| Formula | Space group | Method | Remark | Energy of mixing from CsRbNa4As2 and CsRbNa4P2 in the Pmm2 structure [meV/atom] |
|---|---|---|---|---|
| Cs2Rb2Na8As3P | Fmm2 | WC | doubtful: it includes the strain energy of another functional's geometry | 0.224 |